First-principles data

crystal & symmetry & method & remark & energy of formation [eV/atom] \\
\hline
Pt$_3$AuBi$_8$ & R-3 & DFT (PBEsol) & - & -0.19 \\
RbMgCrI$_6$ & P312 & DFT (r2SCAN) & - & -1.21 \\
Pb$_3$Hg$_2$Se$_2$Te$_3$ & Immm & DFT (r2SCAN) & - & -0.32 \\
Sn$_2$WSe$_4$Te$_2$ & P3m1 & r2SCAN+rVV10 & - & -0.11 \\
C2H4FNO & P-1 & DFT (r2SCAN) & doubtful: it includes the strain energy of another functional's geometry & -0.67 \\
CrCu7 & Fm-3m & DFT (r2SCAN) & - & 0.09 \\
CuAu-ordered InGaSb2 & P-4m2 & SevenNet-l3i5 (machine-learned potential) & - & -0.12 \\
UNiGa$_5$ & P4/mmm & DFT (PBEsol) & not the ground state & -0.32 \\
ordered SrNi$_2$Mg$_{1.5}$Zn$_{1.5}$ & P6/mmm & DFT (PBEsol) & - & -0.11 \\
HgCoC$_4$N$_4$Se$_4$ & I-4 & DFT (LDA) & doubtful: it includes the strain energy of another functional's geometry & 0.35 \\
NbNi7 & Fm-3m & MACE-MPA-0 (machine-learned potential) & - & -0.06 \\
NpAs$_2$ & P4/nmm & DFT (r2SCAN) & - & -0.95 \\